{"compound": "AlB2-type CrB2", "method": "PBEsol", "E_f [eV/atom]": -0.4, "experiment": "formation enthalpy -31 kcal/mol (C32, hexagonal)"}
{"compound": "CuHg3Co4S8", "space_group": "R-3m", "method": "PET-OMat-S (machine-learned potential)", "E_f [eV/atom]": -0.2}